First-principles data

According to HSE, the (11-20) surface of Rb4PtAs2 (R-3m) (14.5 Å film) (remark: doubtful: it includes the strain energy of another functional's geometry) has a surface energy of 0.24 J/m2.

According to r²SCAN, a neutral V vacancy in Hf3VCN3 (Amm2) (32-atom cell) has an average DOS within approximately ±0.4 eV of the Fermi level of 0.212 states/eV per atom, a spin polarization ratio near the Fermi energy of 5.86 %, a total spin magnetic moment of the cell of 4.807 μB and a maximum local spin moment of 1.648 μB.

At the rev-vdW-DF2 level, Pd8SnAs2 (P-1) (remark: doubtful: it includes the strain energy of another functional's geometry) shows a formation energy per atom of -0.40 eV/atom.

According to GGA-PBEsol, a (010)-oriented film of TiTaO4 (approximately 11 Å thick, indexed in the unit cell of the ordered structure) has a magnetization M of 0.17 μB per atom.

At the GGA-PBEsol level, Lu incorporated on the Ag sublattice in chalcopyrite AgInSe2 (1 out of 8) (remark: doubtful: it includes the strain energy of another functional's geometry) shows a ΔE_sub of -1.43 eV.

According to HISS, La5GaAl2 (I4/mcm) has an average DOS within approximately ±0.4 eV of the Fermi level of 0.787 states/eV per atom.

According to GGA-PBEsol, Cl substituting for O (site 2 of 4) in UI2O8 (P21/c) (1 in 32) has a total spin magnetic moment of the cell of 1 μB and a maximum local spin moment of 0.644 μB.

According to MS0, a neutral Zr vacancy (site 3 of 3) in Zr2S3 (P-31c) (40-atom host supercell, Zr-rich regime) (remark: doubtful: it includes the strain energy of another functional's geometry) has a formation energy of 2.74 eV.

According to PET-OMAD-S (machine-learned potential), Ba2SeTe (Pmmn) has a cell volume per atom of 38.5 A^3/atom.

At the GGA-PBEsol level, the (110) Ba2IrAuGe surface (P4/nmm) (6.5 Å thick film) shows a mean nearest-neighbor separation of 2.893 Å, a vertical distance between the film's topmost and bottommost nuclei of 5.239 Å and a shortest interatomic distance d_min of 2.452 Å.

At the MVS level, the (11-20) AuSn2Bi surface (R3m) (8.5 Å thick film) (remark: doubtful) shows an average DOS within approximately ±0.2 eV of the Fermi level of 0.526 states/eV per atom.

At the r²SCAN level, a neutral Ru antisite on the Al site (next to 5 Al, 8 Ru and 1 W) in WRu5Al4 (P4/mmm) (supercell of 40 atoms) shows an average DOS within approximately ±0.4 eV of the Fermi level of 0.642 states/eV per atom.

At the LDA level, Cu3AgSb4S8 (Pm) shows an electron effective mass of 0.36 m_e.

At the HSE level, Mg6SeS5 (Pm) shows a ρ of 2.296 g cm⁻³, a mean nearest-neighbor separation of 2.456 Å, an a of 7.013 Å, a b lattice parameter of 4.049 Å, a c lattice constant of 10.08 Å and an interaxial angle β in the conventional cell of 103.4 deg.

According to GGA-PBEsol, the (010) surface of V5Mn6Ge (Cmmm) (18.1 Å film) (remark: doubtful) has a surface energy of 3.56 J/m2.

According to r2SCAN+rVV10, Ga substituting for Be in Be2Cl3I (Cm) (1 in 12) has a total spin magnetic moment of the cell of 1 μB and a maximum local spin moment of 0.321 μB.

According to GGA-PBEsol, the (100) C38-type MnAlGe surface (9.6 Å thick film) has a magnetization M of 0.75 μB per atom.

At the PET-OMat-S (machine-learned potential) level, Mo incorporated on the Ti sublattice (site 1 of 2) in HfTi5Nb2N8 (I4/mmm) (1 out of 10) shows a ΔE_sub of 2.94 eV.

According to HSE, Ir incorporated on the Ge sublattice in Cu2GeTe3 (Cm) (1 out of 5) has an average DOS within approximately ±0.4 eV of the Fermi level of 0.163 states/eV per atom.

According to PET-MAD-S 1.6 (machine-learned potential), P incorporated on the C sublattice in trigonal Ti2C (R-3m) (1 out of 12) has a ΔE_sub of 0.89 eV.

At the HSE level, Zr substituting for V in B-V2O5 (C2/c) (1 in 8) shows a theoretical width of the largest electronic gap close to EF of 2.940 eV and a theoretical energy separation between the highest filled and lowest empty states of 0.000 eV. Experiment gives undoped V2O5 (Pmmn) a band gap of 2.3 eV.

At the r²SCAN level, a neutral Ru vacancy (next to 3 Mo, 3 Ni and 6 Ru) in MoRu3Ni4 (Cm) (supercell of 24 atoms) shows an average DOS within approximately ±0.4 eV of the Fermi level of 1.258 states/eV per atom.

According to HSE, HfFeB4 (Cmmm) has an average DOS within approximately ±0.4 eV of the Fermi level of 0.218 states/eV per atom.

At the r²SCAN level, As incorporated on the O sublattice (site 3 of 3) in Sr2SnO4 (P42/ncm) (1 out of 16) shows an a of 5.837 Å, a c lattice constant of 12.88 Å, an average distance from the dopant site to its nearest neighbor of 2.543 Å and a ΔV_atom/V_atom of 5.327 %.

According to r²SCAN, Te incorporated on the Se sublattice in CsHSe (R3m) (1 out of 16) has an a of 5.728 Å, a c lattice constant of 10.96 Å, an average distance from the dopant site to its nearest neighbor of 1.666 Å and a ΔV_atom/V_atom of 1.122 %.

According to SevenNet-l3i5 (machine-learned potential), Pd3Cu2In (Cmmm) (remark: doubtful: it relaxed to a cell whose proportions differ from the given one's by over 8%) has a lowest q = 0 optical phonon frequency ν_opt (minus sign if imaginary) of 44.09 cm^-1.

According to r2SCAN+D4, Bi incorporated on the Sb sublattice (next to 2 Au and 3 Se) in AuSb3Se3 (P21/m) (1 out of 12) (remark: doubtful: it includes the strain energy of another functional's geometry) has a ΔE_sub of -0.03 eV.

According to GGA-PBEsol, VAl5 (P6322) has a bulk modulus B0 of 110 GPa.

According to SOGGA11, Hf3ZrMn4Rh4Ge4 (P-43m) (remark: doubtful: it includes the strain energy of another functional's geometry) has a formation energy per atom of -0.55 eV/atom.

According to GGA-PBEsol, a neutral Ni vacancy (next to 2 Ag, 1 Au, 3 In and 4 Ni) in Ni6AuAg3In2 (P3m1) (supercell of 36 atoms) has an average DOS within approximately ±0.4 eV of the Fermi level of 1.025 states/eV per atom.

According to HISS, the (001) V10Mo surface (C2/m) (11.2 Å thick film) (remark: doubtful: it includes the strain energy of another functional's geometry) has a surface energy of 3.06 J/m2.

According to r²SCAN, neutral H in an interstitial position in La8GeSe7 (I4/mmm) (32 atoms per supercell, pure elements as reference) has a formation energy of -0.09 eV.